Computed values

| crystal | symmetry | functional | result |
|---|---|---|---|
| L21 Co2CrIn | - | r²SCAN | interband contribution to ε2 at 3 eV 21; interband contribution to ε2 at 5 eV 6.5 |
| SrPuN2 | R-3m | r2SCAN shifted to the HSE06 gap | refractive index n (λ → ∞) 3.04; high-frequency relative permittivity 9.22; index of refraction at 589 nm 3.82; zero-frequency electronic birefringence Δn(0) 0.063; birefringence (λ = 589 nm) 1.800; direct optical absorption onset E_onset at 1 μm⁻¹ 1.16 eV |